First-principles data

| formula | symmetry | method | calculated least direct gap [eV] |
|---|---|---|---|
| Bi2SeS2 | P-3m1 | HSE06 | 1.62 |